According to r²SCAN+D3(BJ)+SOC, FrKNaAs in P-3m1 (remark: doubtful: it relaxed to a cell whose proportions differ from the given one's by over 8%) has a volume per atom of 37.5 Å³ per atom.
According to r²SCAN+rVV10, Nb<sub>3</sub>PtS<sub>6</sub>Se<sub>2</sub> in P3m1 has a volume per atom of 20.4 Å³ per atom.